Computed values

| compound | space group | case | theory | remark | result |
|---|---|---|---|---|---|
| SnZrS3Se | P3m1 | - | PBE+D3(BJ) | - | density 4.645 g/cc; average nearest-neighbor distance 2.596 Å; cell parameter a 3.689 Å; lattice constant c 11.68 Å; avg. NN distance at the Sn site (6 neighbors) 2.639 Å |
| MoW3O8 | P-6m2 | - | rVV10 | - | average volume per atom 11.7 Å3/atom |
| MnSe | P63/mmc | under biaxial strain of +3.6% in the (11-20) plane | DFT-PBEsol | not the ground state | lattice strain perpendicular to the (11-20) planes -2.473 % |
| Al2CuPtNi2 | P-4m2 | 10 GPa | DFT-PBEsol | - | average volume per atom 14.1 Å3/atom |